Relaxed structures from a DFT study of an adatom of Mn on free-standing monolayer 2H-WS2

They can include metastable forms and reference structures, such as a clean host or a free molecule. Learned potentials proposed many of the starting structures, and made any amorphous part.

A slab (MnS72W36, charge +2, net moment 5 μB), relaxed in r2SCAN+rVV10:
109
Lattice="19.0199 0 0 -9.5099 16.4717 0 0 0 19" pbc="T T F"
S 3.173 1.831 7.227
S 6.339 1.833 7.208
S 9.511 1.833 7.197
S 12.682 1.833 7.208
S 15.848 1.831 7.227
S -1.588 4.566 7.222
S 1.589 4.566 7.222
S 4.757 4.573 7.208
S 7.926 4.576 7.197
S 11.095 4.576 7.197
S 14.264 4.573 7.208
S -3.171 7.318 7.2
S 0.001 7.312 7.204
S 3.172 7.318 7.2
S 6.343 7.319 7.197
S 9.511 7.32 7.197
S 12.678 7.319 7.197
S -4.758 10.066 7.2
S -1.586 10.065 7.196
S 1.587 10.065 7.196
S 4.759 10.066 7.2
S 7.929 10.065 7.208
S 11.093 10.065 7.208
S -6.349 12.812 7.222
S -3.177 12.815 7.204
S 0.001 12.813 7.196
S 3.178 12.815 7.204
S 6.35 12.812 7.222
S 9.511 12.808 7.227
S -4.76 15.564 7.222
S -1.586 15.559 7.2
S 1.587 15.559 7.2
S 4.761 15.564 7.221
S 0.001 1.829 7.258
S -7.925 15.557 7.258
S 7.926 15.557 7.258
W 0.001 0 8.807
W 3.189 0.015 8.803
W 6.349 0.003 8.773
W 9.511 0.003 8.762
W 12.672 0.003 8.773
W 15.832 0.015 8.803
W 7.929 2.749 8.765
W 11.092 2.749 8.765
W 1.608 2.754 8.803
W 4.766 2.751 8.783
W 14.255 2.751 8.783
W 17.413 2.754 8.803
W 0.001 5.49 8.779
W 3.178 5.496 8.773
W 6.346 5.492 8.765
W 9.511 5.49 8.761
W 12.676 5.492 8.765
W 15.843 5.496 8.773
W -1.586 8.236 8.762
W 1.587 8.236 8.762
W 4.758 8.234 8.762
W 7.927 8.231 8.765
W 11.094 8.23 8.765
W 14.263 8.234 8.762
W -3.17 10.98 8.762
W 0.001 10.981 8.758
W 3.171 10.98 8.762
W 6.34 10.972 8.773
W 9.511 10.969 8.783
W 12.682 10.972 8.773
W -4.755 13.726 8.779
W -1.584 13.727 8.762
W 1.585 13.727 8.762
W 4.756 13.726 8.779
W 7.929 13.702 8.803
W 11.092 13.702 8.803
S 6.358 1.834 10.337
S 9.511 1.831 10.328
S 12.663 1.834 10.337
S -1.597 4.603 10.347
S 1.598 4.603 10.347
S 4.768 4.588 10.337
S 7.93 4.578 10.328
S 11.091 4.578 10.328
S 14.253 4.588 10.337
S -3.172 7.33 10.329
S 0.001 7.33 10.33
S 3.174 7.33 10.329
S 6.342 7.32 10.328
S 9.511 7.315 10.328
S 12.679 7.32 10.328
S 7.92 10.049 10.337
S 11.101 10.049 10.337
S -4.748 10.058 10.329
S -1.583 10.067 10.324
S 1.584 10.067 10.324
S 4.749 10.058 10.329
S -6.321 12.786 10.347
S -3.161 12.806 10.33
S 0.001 12.809 10.324
S 3.162 12.806 10.33
S 6.323 12.786 10.347
S -4.724 15.553 10.347
S -1.575 15.554 10.329
S 1.576 15.554 10.329
S 4.725 15.553 10.347
S 3.199 1.846 10.362
S 15.822 1.846 10.362
S 0 1.889 10.373
S 9.511 12.779 10.362
S -7.873 15.527 10.373
S 7.874 15.527 10.373
Mn 0.001 -0.001 11.804

A slab (MnS72W36, charge +2, net moment 5 μB), relaxed in r2SCAN+rVV10:
109
Lattice="19.0199 0 0 -9.5099 16.4717 0 0 0 19" pbc="T T F"
S 0 1.815 7.237
S 3.174 1.825 7.221
S 6.34 1.83 7.2
S 9.51 1.831 7.192
S 12.68 1.83 7.2
S 15.847 1.825 7.221
S -1.585 4.565 7.209
S 1.586 4.565 7.209
S 4.756 4.574 7.198
S 7.926 4.575 7.192
S 11.094 4.575 7.192
S 14.264 4.574 7.198
S -3.172 7.319 7.196
S 0 7.316 7.196
S 3.172 7.319 7.196
S 6.342 7.32 7.198
S 9.51 7.32 7.2
S 12.679 7.32 7.198
S -4.763 10.07 7.209
S -1.588 10.068 7.196
S 1.589 10.068 7.196
S 4.764 10.07 7.209
S 7.932 10.065 7.221
S 11.089 10.065 7.221
S -6.353 12.818 7.237
S -3.178 12.816 7.209
S 0 12.813 7.196
S 3.179 12.816 7.208
S 6.353 12.818 7.237
S -4.757 15.562 7.221
S -1.586 15.558 7.198
S 1.586 15.558 7.198
S 4.758 15.562 7.221
S 9.51 12.808 7.268
S -7.922 15.558 7.268
S 7.922 15.558 7.268
W 0 0.014 8.821
W 3.202 0.018 8.803
W 6.351 0.004 8.772
W 9.51 0.003 8.759
W 12.669 0.004 8.772
W 15.819 0.018 8.803
W 1.59 2.747 8.788
W 7.928 2.747 8.758
W 11.092 2.747 8.758
W 17.431 2.746 8.788
W 4.765 2.752 8.772
W 14.256 2.752 8.772
W 0 5.49 8.766
W 3.174 5.491 8.764
W 6.343 5.489 8.759
W 9.51 5.487 8.758
W 12.677 5.488 8.759
W 15.847 5.491 8.764
W -1.585 8.235 8.758
W 1.586 8.235 8.758
W 4.756 8.232 8.764
W 7.924 8.224 8.772
W 11.097 8.224 8.772
W 14.264 8.232 8.764
W 9.51 10.944 8.804
W -3.169 10.981 8.766
W 0 10.981 8.758
W 3.17 10.981 8.766
W 6.341 10.976 8.788
W 12.679 10.976 8.788
W -7.912 13.719 8.821
W -4.751 13.729 8.788
W -1.582 13.728 8.764
W 1.583 13.728 8.764
W 4.752 13.729 8.788
W 7.913 13.719 8.821
S 6.354 1.838 10.332
S 9.51 1.832 10.323
S 12.666 1.838 10.332
S -1.589 4.59 10.335
S 1.589 4.59 10.335
S 4.762 4.585 10.328
S 7.928 4.574 10.323
S 11.093 4.574 10.323
S 14.258 4.585 10.328
S -3.168 7.321 10.325
S 0 7.325 10.324
S 3.169 7.321 10.325
S 6.335 7.31 10.328
S 9.51 7.304 10.332
S 12.685 7.31 10.328
S -4.744 10.055 10.335
S -1.581 10.063 10.324
S 1.582 10.064 10.324
S 4.745 10.055 10.335
S -3.155 12.807 10.335
S 0 12.809 10.325
S 3.156 12.807 10.335
S -1.573 15.557 10.328
S 1.573 15.557 10.328
S 0 1.861 10.364
S 3.193 1.86 10.351
S 15.827 1.86 10.351
S 7.91 10.031 10.351
S 11.111 10.031 10.351
S -6.312 12.795 10.364
S 6.313 12.795 10.364
S 9.51 12.76 10.386
S -7.88 15.582 10.385
S -4.717 15.561 10.351
S 4.717 15.561 10.351
S 7.88 15.582 10.385
Mn 9.511 14.642 11.808

A slab (MnS72W36, net moment 5 μB), relaxed in r2SCAN+rVV10:
109
Lattice="19.0199 0 0 -9.5099 16.4717 0 0 0 19" pbc="T T F"
S 0 1.827 6.946
S 3.173 1.826 6.939
S 6.341 1.83 6.937
S 9.51 1.83 6.935
S 12.679 1.83 6.937
S 15.847 1.827 6.939
S -1.584 4.571 6.942
S 1.585 4.57 6.942
S 4.755 4.575 6.936
S 7.926 4.574 6.935
S 11.094 4.575 6.935
S 14.265 4.575 6.937
S -3.17 7.32 6.939
S 0 7.32 6.939
S 3.17 7.32 6.938
S 6.34 7.32 6.937
S 9.51 7.319 6.938
S 12.68 7.32 6.937
S -4.759 10.068 6.943
S -1.585 10.066 6.939
S 1.585 10.066 6.939
S 4.759 10.068 6.942
S 7.93 10.064 6.939
S 11.09 10.064 6.94
S -6.342 12.812 6.947
S -3.174 12.813 6.942
S 0 12.811 6.939
S 3.174 12.813 6.942
S 6.342 12.812 6.946
S 9.51 12.818 6.948
S -7.932 15.552 6.948
S -4.756 15.56 6.939
S -1.585 15.556 6.937
S 1.585 15.556 6.936
S 4.757 15.561 6.939
S 7.932 15.552 6.947
W 3.172 0.001 8.498
W 6.343 0.001 8.501
W 9.51 0.001 8.499
W 12.677 0.001 8.5
W 15.849 0.001 8.498
W 1.591 2.739 8.506
W 4.758 2.747 8.501
W 7.927 2.745 8.499
W 11.094 2.746 8.499
W 14.262 2.747 8.501
W 17.43 2.74 8.506
W -3.171 5.49 8.501
W 0 5.491 8.503
W 3.171 5.49 8.501
W 6.342 5.489 8.499
W 9.51 5.488 8.499
W 12.678 5.489 8.5
W -4.756 8.235 8.502
W -1.585 8.235 8.502
W 1.585 8.235 8.501
W 4.756 8.234 8.501
W 7.924 8.232 8.501
W 11.095 8.232 8.502
W -3.169 10.98 8.504
W 0 10.981 8.502
W 3.17 10.98 8.503
W 6.348 10.978 8.506
W 9.51 10.979 8.498
W 12.672 10.978 8.507
W -7.926 13.726 8.518
W -4.757 13.733 8.506
W -1.585 13.727 8.501
W 1.585 13.727 8.501
W 4.757 13.733 8.506
W 7.926 13.727 8.518
W -9.51 16.47 8.517
S 0 1.84 10.074
S 3.178 1.83 10.069
S 6.344 1.832 10.062
S 9.51 1.832 10.063
S 12.677 1.832 10.062
S 15.842 1.831 10.069
S -1.587 4.575 10.064
S 1.587 4.575 10.064
S 4.757 4.576 10.064
S 7.927 4.574 10.063
S 11.093 4.574 10.063
S 14.263 4.576 10.064
S -3.171 7.32 10.064
S 0 7.322 10.066
S 3.17 7.32 10.063
S 6.34 7.318 10.064
S 9.51 7.316 10.063
S 12.68 7.318 10.065
S -4.756 10.064 10.065
S -1.584 10.065 10.066
S 1.584 10.065 10.066
S 4.756 10.064 10.064
S 7.929 10.059 10.07
S 11.091 10.059 10.07
S -6.331 12.805 10.074
S -3.169 12.813 10.065
S 0 12.812 10.064
S 3.17 12.813 10.064
S 6.331 12.806 10.074
S 9.51 12.836 10.103
S -7.942 15.545 10.098
S 7.942 15.545 10.098
S -4.75 15.562 10.069
S -1.583 15.557 10.064
S 1.584 15.557 10.064
S 4.751 15.563 10.068
Mn 9.51 14.665 12.065

A slab (MnS72W36, net moment 3 μB), relaxed in r2SCAN+rVV10:
109
Lattice="19.0199 0 0 -9.5099 16.4717 0 0 0 19" pbc="T T F"
S 11.09 4.573 7.35
S -3.168 7.321 7.344
S 9.505 7.317 7.35
S 12.677 7.318 7.343
S -4.753 10.067 7.343
S -1.581 10.068 7.346
S 0.002 1.805 7.447
S 3.162 1.825 7.41
S 6.329 1.831 7.376
S 9.505 1.83 7.357
S 12.68 1.829 7.36
S 15.846 1.831 7.374
S -1.583 4.57 7.366
S 1.586 4.555 7.388
S 4.75 4.565 7.376
S 7.918 4.571 7.359
S 14.262 4.571 7.353
S 0.005 7.314 7.356
S 3.171 7.315 7.36
S 6.337 7.316 7.358
S 1.59 10.067 7.352
S 4.758 10.067 7.357
S 7.925 10.066 7.36
S 11.09 10.065 7.353
S -6.343 12.815 7.365
S -3.173 12.818 7.355
S 0.004 12.814 7.352
S 3.181 12.817 7.362
S 6.355 12.821 7.379
S 9.509 12.807 7.374
S -7.945 15.57 7.447
S -4.772 15.567 7.388
S -1.589 15.559 7.36
S 1.588 15.558 7.357
S 4.771 15.563 7.378
S 7.953 15.573 7.436
W 9.511 0 8.92
W 12.676 0.001 8.925
W 7.925 2.745 8.926
W 11.091 2.746 8.917
W 14.257 2.75 8.929
W 17.399 2.76 8.945
W -3.176 5.499 8.914
W -0.002 5.494 8.933
W 3.172 5.496 8.935
W 6.34 5.49 8.926
W 9.508 5.489 8.915
W 12.675 5.492 8.91
W -4.756 8.235 8.904
W -1.584 8.238 8.909
W 1.586 8.238 8.918
W 4.756 8.236 8.92
W 7.924 8.231 8.918
W 11.094 8.23 8.91
W -6.335 10.971 8.914
W -3.167 10.98 8.909
W 0.002 10.982 8.912
W 3.172 10.982 8.919
W 6.34 10.976 8.925
W 9.511 10.971 8.929
W -4.752 13.721 8.933
W -1.582 13.725 8.917
W 1.587 13.727 8.919
W 4.76 13.729 8.936
W 11.091 13.687 8.945
W -3.164 16.47 8.934
W 0.002 0.001 9.03
W 3.182 0.01 8.981
W 15.845 0.032 8.95
W 1.6 2.749 8.981
W 4.757 2.746 8.955
W 7.95 13.705 8.95
S 3.188 1.84 10.543
S 6.355 1.829 10.501
S 9.512 1.829 10.484
S 12.668 1.834 10.486
S 15.825 1.851 10.517
S -1.605 4.607 10.492
S 1.59 4.61 10.509
S 4.762 4.588 10.501
S 7.929 4.577 10.485
S 11.094 4.578 10.477
S 14.255 4.588 10.479
S -3.174 7.329 10.471
S -0.004 7.333 10.481
S 3.171 7.333 10.487
S 6.341 7.323 10.484
S 9.512 7.317 10.477
S 12.681 7.321 10.47
S -4.749 10.058 10.471
S -1.584 10.066 10.472
S 1.584 10.069 10.479
S 4.752 10.064 10.485
S 7.923 10.053 10.486
S 11.102 10.051 10.479
S -6.322 12.777 10.492
S -3.16 12.801 10.481
S 0.002 12.808 10.478
S 3.167 12.809 10.486
S 6.338 12.796 10.496
S 9.516 12.778 10.517
S -4.722 15.543 10.509
S -1.574 15.55 10.486
S 1.582 15.554 10.484
S 4.741 15.562 10.496
S -0.032 1.989 10.626
S -7.803 15.448 10.625
S 7.863 15.521 10.6
Mn 0.057 0.032 11.657

A slab (MnS72W36, charge +1, net moment 6 μB), relaxed in r2SCAN+rVV10:
109
Lattice="19.0199 0 0 -9.5099 16.4717 0 0 0 19" pbc="T T F"
S 3.172 1.83 7.045
S 6.34 1.831 7.034
S 9.511 1.831 7.029
S 12.681 1.832 7.034
S 15.85 1.831 7.045
S -1.587 4.569 7.042
S 1.587 4.568 7.042
S 4.756 4.574 7.034
S 7.925 4.575 7.028
S 11.095 4.575 7.028
S 14.264 4.575 7.034
S -3.171 7.319 7.031
S 0 7.315 7.033
S 3.171 7.318 7.03
S 6.341 7.319 7.028
S 9.51 7.319 7.028
S 12.679 7.32 7.029
S -4.757 10.066 7.031
S -1.586 10.066 7.029
S 1.586 10.066 7.028
S 4.757 10.066 7.03
S 7.926 10.064 7.034
S 11.093 10.064 7.034
S -6.347 12.812 7.042
S -3.174 12.814 7.033
S 0.001 12.813 7.029
S 3.176 12.815 7.033
S 6.347 12.812 7.042
S 9.51 12.808 7.045
S -4.759 15.561 7.042
S -1.585 15.558 7.031
S 1.588 15.558 7.031
S 4.761 15.562 7.043
S 0.001 1.826 7.066
S -7.928 15.558 7.066
S 7.929 15.558 7.066
W 0.001 0 8.626
W 3.181 0.011 8.615
W 6.345 0.002 8.599
W 9.511 0.001 8.593
W 12.677 0.003 8.599
W 15.841 0.011 8.615
W 1.601 2.748 8.615
W 4.762 2.748 8.603
W 7.928 2.746 8.593
W 11.094 2.747 8.593
W 14.259 2.749 8.603
W 17.421 2.749 8.615
W 0 5.489 8.602
W 3.174 5.492 8.599
W 6.343 5.49 8.593
W 9.51 5.489 8.591
W 12.677 5.491 8.593
W 15.846 5.493 8.599
W -1.586 8.236 8.593
W 1.586 8.235 8.593
W 4.756 8.234 8.592
W 7.925 8.232 8.593
W 11.094 8.232 8.593
W 14.263 8.235 8.593
W -3.171 10.98 8.593
W 0 10.981 8.591
W 3.171 10.981 8.593
W 6.34 10.976 8.599
W 9.51 10.972 8.603
W 12.679 10.975 8.599
W -4.757 13.727 8.602
W -1.584 13.727 8.593
W 1.586 13.728 8.593
W 4.758 13.728 8.602
W 7.93 13.711 8.615
W 11.091 13.711 8.615
S 3.19 1.841 10.179
S 6.35 1.833 10.162
S 9.511 1.831 10.156
S 12.671 1.833 10.162
S 15.832 1.841 10.179
S 0.001 1.862 10.186
S -1.592 4.589 10.168
S 1.592 4.589 10.168
S 4.763 4.582 10.162
S 7.928 4.576 10.156
S 11.092 4.577 10.156
S 14.258 4.583 10.162
S -3.172 7.325 10.158
S 0 7.325 10.158
S 3.172 7.325 10.158
S 6.341 7.319 10.156
S 9.509 7.316 10.156
S 12.679 7.32 10.157
S -4.752 10.062 10.158
S -1.584 10.067 10.155
S 1.585 10.066 10.155
S 4.752 10.062 10.157
S 7.922 10.055 10.162
S 11.097 10.055 10.162
S -6.331 12.797 10.168
S -3.166 12.809 10.158
S 0.001 12.81 10.155
S 3.168 12.81 10.158
S 6.332 12.798 10.168
S 9.51 12.788 10.179
S -7.897 15.539 10.185
S 7.898 15.54 10.186
S -4.739 15.555 10.168
S -1.58 15.556 10.158
S 1.581 15.556 10.158
S 4.741 15.556 10.168
Mn 0.001 -0.001 11.972

A slab (MnS72W36, charge +1, net moment 6 μB), relaxed in r2SCAN+rVV10:
109
Lattice="19.0199 0 0 -9.5099 16.4717 0 0 0 19" pbc="T T F"
S 0.001 1.824 7.012
S 3.173 1.828 7.004
S 6.341 1.83 6.996
S 9.511 1.83 6.992
S 12.68 1.83 6.996
S 15.848 1.829 7.004
S -1.585 4.571 7.001
S 1.586 4.571 7.001
S 4.756 4.574 6.996
S 7.926 4.574 6.993
S 11.095 4.575 6.992
S 14.264 4.575 6.995
S -3.171 7.32 6.995
S 0 7.319 6.996
S 3.171 7.32 6.995
S 6.341 7.319 6.996
S 9.51 7.319 6.997
S 12.679 7.32 6.996
S -4.759 10.068 7.001
S -1.587 10.067 6.995
S 1.587 10.067 6.995
S 4.759 10.067 7.001
S 7.928 10.063 7.004
S 11.092 10.063 7.004
S -6.345 12.814 7.012
S -3.174 12.814 7.001
S 0 12.812 6.995
S 3.174 12.814 7
S 6.346 12.814 7.012
S 9.51 12.809 7.026
S -7.923 15.557 7.026
S -4.755 15.56 7.004
S -1.585 15.557 6.995
S 1.586 15.557 6.995
S 4.756 15.56 7.004
S 7.924 15.557 7.025
W 0 0.007 8.583
W 3.186 0.009 8.573
W 6.346 0.002 8.563
W 9.511 0.001 8.557
W 12.676 0.002 8.562
W 15.835 0.009 8.573
W 1.589 2.745 8.57
W 4.76 2.748 8.563
W 7.927 2.746 8.557
W 11.094 2.746 8.557
W 14.261 2.749 8.563
W 17.432 2.745 8.57
W -3.172 5.491 8.56
W 0 5.49 8.561
W 3.172 5.49 8.56
W 6.342 5.489 8.558
W 9.51 5.488 8.557
W 12.679 5.489 8.557
W -4.756 8.234 8.56
W -1.585 8.236 8.558
W 1.585 8.236 8.558
W 4.756 8.234 8.56
W 7.924 8.229 8.563
W 11.095 8.23 8.563
W -3.171 10.981 8.561
W 0 10.982 8.558
W 3.171 10.981 8.561
W 6.342 10.978 8.57
W 9.51 10.962 8.573
W 12.677 10.978 8.57
W -7.918 13.722 8.584
W -4.753 13.729 8.57
W -1.584 13.728 8.56
W 1.584 13.728 8.559
W 4.754 13.73 8.57
W 7.919 13.722 8.583
S 0 1.845 10.14
S 3.182 1.842 10.133
S 6.347 1.834 10.125
S 9.511 1.831 10.121
S 12.674 1.834 10.124
S 15.839 1.843 10.133
S -1.587 4.581 10.126
S 1.587 4.581 10.126
S 4.759 4.579 10.124
S 7.927 4.574 10.121
S 11.094 4.574 10.121
S 14.262 4.579 10.123
S -3.17 7.321 10.122
S 0 7.322 10.121
S 3.17 7.321 10.122
S 6.338 7.315 10.124
S 9.51 7.312 10.125
S 12.682 7.315 10.123
S 7.92 10.049 10.133
S 11.1 10.049 10.133
S -4.752 10.061 10.126
S -1.584 10.066 10.121
S 1.584 10.065 10.121
S 4.752 10.061 10.126
S -6.327 12.803 10.14
S -3.164 12.811 10.126
S 0.001 12.811 10.122
S 3.165 12.811 10.125
S 6.327 12.803 10.14
S 9.51 12.796 10.147
S -7.912 15.563 10.147
S -4.738 15.56 10.133
S -1.579 15.557 10.123
S 1.581 15.557 10.123
S 4.739 15.56 10.132
S 7.912 15.563 10.147
Mn 9.51 14.644 12.008

A slab (MnS72W36, charge +2, net moment 5 μB), relaxed in HSE06:
109
Lattice="18.9535 0 0 -9.4768 16.4142 0 0 0 19" pbc="T T F"
S 0 1.811 7.203
S 3.163 1.818 7.189
S 6.318 1.824 7.169
S 9.477 1.825 7.161
S 12.636 1.824 7.169
S 15.791 1.818 7.189
S -1.58 4.551 7.175
S 1.58 4.551 7.175
S 4.74 4.558 7.166
S 7.898 4.559 7.161
S 11.056 4.559 7.161
S 14.214 4.558 7.166
S -3.161 7.294 7.164
S 0 7.292 7.163
S 3.161 7.294 7.164
S 6.32 7.296 7.166
S 9.477 7.296 7.169
S 12.634 7.295 7.166
S -4.746 10.035 7.175
S -1.582 10.033 7.163
S 1.583 10.033 7.163
S 4.747 10.035 7.175
S 7.905 10.031 7.189
S 11.049 10.031 7.189
S -6.329 12.773 7.203
S -3.166 12.772 7.175
S 0 12.769 7.164
S 3.167 12.772 7.175
S 6.33 12.774 7.203
S 9.477 12.762 7.233
S -7.893 15.505 7.233
S -4.741 15.509 7.189
S -1.58 15.504 7.166
S 1.581 15.504 7.166
S 4.742 15.509 7.189
S 7.893 15.505 7.233
W 6.328 0.004 8.735
W 9.477 0.003 8.723
W 12.626 0.004 8.735
W 4.747 2.743 8.735
W 7.9 2.738 8.723
W 11.054 2.738 8.723
W 14.207 2.743 8.735
W -3.161 5.473 8.726
W 0 5.472 8.729
W 3.162 5.473 8.726
W 6.321 5.47 8.723
W 9.477 5.468 8.723
W 12.633 5.47 8.723
W -4.739 8.204 8.726
W -1.579 8.207 8.721
W 1.58 8.207 8.721
W 4.739 8.204 8.726
W 7.896 8.197 8.735
W 11.058 8.197 8.735
W -3.158 10.943 8.729
W 0 10.943 8.721
W 3.159 10.943 8.729
W -1.577 13.681 8.726
W 1.577 13.681 8.726
W 0 0.014 8.781
W 3.188 0.017 8.768
W 15.766 0.017 8.768
W 1.584 2.738 8.75
W 17.37 2.738 8.75
W 6.318 10.939 8.75
W 9.477 10.909 8.768
W 12.636 10.938 8.75
W -7.885 13.672 8.781
W -4.734 13.681 8.75
W 4.735 13.681 8.75
W 7.886 13.672 8.781
S 6.332 1.832 10.291
S 9.477 1.826 10.282
S 12.623 1.832 10.291
S 0 1.856 10.32
S 3.18 1.855 10.309
S 15.774 1.855 10.309
S -1.583 4.575 10.293
S 1.583 4.575 10.293
S 4.745 4.57 10.287
S 7.9 4.559 10.282
S 11.055 4.559 10.282
S 14.209 4.57 10.287
S -3.156 7.297 10.283
S 0 7.3 10.282
S 3.157 7.297 10.283
S 6.313 7.285 10.287
S 9.477 7.28 10.291
S 12.642 7.285 10.287
S -4.727 10.021 10.293
S -1.575 10.029 10.282
S 1.576 10.029 10.282
S 4.727 10.021 10.293
S 7.882 9.998 10.309
S 11.073 9.998 10.309
S 9.477 12.724 10.341
S -6.29 12.751 10.32
S -3.144 12.762 10.293
S 0 12.764 10.283
S 3.144 12.762 10.293
S 6.29 12.751 10.32
S -7.86 15.524 10.341
S -4.701 15.506 10.309
S -1.567 15.503 10.287
S 1.568 15.503 10.287
S 4.702 15.506 10.309
S 7.861 15.524 10.341
Mn 9.477 14.591 11.839

A slab (MnS72W36, charge +1, net moment 6 μB), relaxed in HSE06:
109
Lattice="18.9535 0 0 -9.4768 16.4142 0 0 0 19" pbc="T T F"
S 6.319 1.824 6.947
S 9.478 1.824 6.944
S 12.636 1.824 6.948
S -1.58 4.556 6.949
S 1.58 4.556 6.949
S 4.74 4.559 6.946
S 7.898 4.559 6.944
S 11.056 4.559 6.944
S 14.214 4.56 6.946
S -3.16 7.295 6.945
S 0 7.294 6.945
S 3.16 7.295 6.945
S 6.319 7.294 6.946
S 9.477 7.294 6.947
S 12.635 7.295 6.946
S -4.742 10.032 6.95
S -1.581 10.032 6.945
S 1.581 10.032 6.945
S 4.742 10.032 6.95
S -3.162 12.77 6.95
S 0 12.768 6.945
S 3.162 12.769 6.95
S -1.579 15.504 6.946
S 1.58 15.504 6.946
S 0.001 1.821 6.958
S 3.163 1.822 6.954
S 15.792 1.822 6.954
S 7.9 10.028 6.954
S 11.052 10.029 6.954
S -6.321 12.768 6.959
S 6.321 12.768 6.959
S 9.477 12.764 6.971
S -7.895 15.504 6.971
S -4.738 15.506 6.954
S 4.739 15.506 6.954
S 7.895 15.504 6.971
W 0 0.007 8.523
W 3.172 0.008 8.518
W 6.323 0.002 8.509
W 9.477 0.002 8.504
W 12.632 0.002 8.509
W 15.782 0.008 8.519
W 1.583 2.736 8.513
W 4.743 2.739 8.509
W 7.899 2.736 8.504
W 11.055 2.737 8.504
W 14.212 2.739 8.509
W 17.372 2.736 8.513
W -3.16 5.472 8.505
W 0 5.471 8.506
W 3.161 5.472 8.505
W 6.32 5.47 8.504
W 9.477 5.469 8.504
W 12.634 5.471 8.504
W -4.739 8.206 8.505
W -1.58 8.207 8.503
W 1.58 8.207 8.503
W 4.739 8.205 8.505
W 7.897 8.201 8.509
W 11.056 8.202 8.509
W -3.159 10.944 8.506
W 0 10.944 8.503
W 3.159 10.943 8.506
W 6.319 10.94 8.514
W 9.476 10.927 8.518
W 12.634 10.94 8.514
W -7.891 13.675 8.523
W -4.737 13.681 8.514
W -1.578 13.68 8.505
W 1.579 13.68 8.506
W 4.737 13.681 8.514
W 7.891 13.675 8.523
S 0.001 1.838 10.076
S 3.169 1.837 10.073
S 6.324 1.827 10.066
S 9.477 1.825 10.063
S 12.631 1.828 10.066
S 15.786 1.837 10.073
S -1.581 4.565 10.066
S 1.581 4.565 10.066
S 4.741 4.564 10.065
S 7.899 4.559 10.063
S 11.056 4.559 10.063
S 14.213 4.564 10.065
S -3.158 7.296 10.063
S 0 7.297 10.062
S 3.158 7.296 10.063
S 6.316 7.29 10.065
S 9.477 7.288 10.066
S 12.638 7.291 10.065
S -4.735 10.027 10.066
S -1.578 10.031 10.062
S 1.578 10.03 10.062
S 4.734 10.027 10.066
S 7.891 10.016 10.073
S 11.061 10.016 10.073
S -6.306 12.759 10.077
S -3.153 12.766 10.066
S 0 12.766 10.063
S 3.154 12.766 10.066
S 6.306 12.759 10.077
S 9.477 12.758 10.081
S -7.89 15.507 10.081
S -4.723 15.505 10.073
S -1.574 15.503 10.065
S 1.575 15.503 10.065
S 4.723 15.505 10.073
S 7.89 15.507 10.082
Mn 9.477 14.588 12.056

A slab (MnS72W36, net moment 5 μB), relaxed in HSE06:
109
Lattice="18.9535 0 0 -9.4768 16.4142 0 0 0 19" pbc="T T F"
S 6.318 1.824 6.548
S 9.477 1.824 6.546
S 12.636 1.824 6.548
S 4.738 4.56 6.548
S 7.897 4.56 6.546
S 11.057 4.56 6.546
S 14.216 4.56 6.548
S -3.159 7.295 6.55
S 3.159 7.296 6.55
S 6.317 7.296 6.548
S 9.477 7.296 6.548
S 12.636 7.296 6.548
S 0 12.767 6.55
S -1.58 15.502 6.548
S 1.58 15.502 6.548
S 0 1.817 6.561
S 3.158 1.823 6.551
S 15.795 1.823 6.551
S -1.579 4.556 6.553
S 1.579 4.556 6.553
S 0 7.294 6.551
S -4.741 10.033 6.553
S -1.58 10.032 6.551
S 1.58 10.032 6.551
S 4.741 10.033 6.553
S 7.898 10.032 6.551
S 11.056 10.032 6.551
S -6.324 12.771 6.561
S -3.162 12.768 6.553
S 3.162 12.768 6.553
S 6.324 12.771 6.561
S 9.477 12.773 6.562
S -7.903 15.499 6.562
S -4.739 15.503 6.551
S 4.74 15.503 6.551
S 7.903 15.499 6.562
W 3.161 0.001 8.108
W 6.319 0.001 8.107
W 9.477 0 8.105
W 12.634 0.001 8.107
W 15.793 0.001 8.108
W 1.581 2.734 8.113
W 4.74 2.737 8.107
W 7.898 2.736 8.104
W 11.056 2.736 8.104
W 14.214 2.737 8.107
W 17.372 2.734 8.113
W -3.159 5.471 8.108
W 0 5.471 8.11
W 3.159 5.471 8.108
W 6.318 5.472 8.105
W 9.477 5.471 8.104
W 12.636 5.471 8.105
W -4.739 8.207 8.108
W -1.58 8.207 8.108
W 1.58 8.207 8.108
W 4.739 8.207 8.108
W 7.897 8.206 8.107
W 11.056 8.206 8.107
W -3.16 10.943 8.11
W 0 10.943 8.108
W 3.16 10.943 8.11
W 6.32 10.942 8.113
W 9.477 10.941 8.108
W 12.633 10.942 8.113
W -7.9 13.68 8.127
W -4.739 13.681 8.113
W -1.579 13.679 8.108
W 1.58 13.679 8.108
W 4.739 13.681 8.113
W 7.9 13.68 8.127
W -9.477 16.412 8.127
S 0 1.83 9.678
S 3.165 1.825 9.669
S 6.32 1.825 9.664
S 9.477 1.825 9.663
S 12.633 1.825 9.664
S 15.789 1.825 9.669
S -1.581 4.561 9.668
S 1.581 4.561 9.668
S 4.74 4.56 9.665
S 7.898 4.559 9.663
S 11.056 4.559 9.663
S 14.214 4.56 9.665
S -3.159 7.295 9.666
S 0 7.296 9.667
S 3.159 7.295 9.666
S 6.318 7.294 9.665
S 9.477 7.293 9.664
S 12.635 7.294 9.665
S -4.738 10.029 9.668
S -1.579 10.031 9.667
S 1.579 10.031 9.667
S 4.738 10.029 9.668
S 7.899 10.026 9.669
S 11.055 10.026 9.669
S -6.312 12.764 9.678
S -3.157 12.767 9.668
S 0 12.767 9.666
S 3.157 12.767 9.668
S 6.312 12.764 9.678
S 9.477 12.762 9.682
S -7.893 15.505 9.682
S -4.734 15.507 9.669
S -1.578 15.504 9.665
S 1.578 15.504 9.665
S 4.734 15.507 9.669
S 7.893 15.505 9.682
Mn 9.484 14.596 12.454
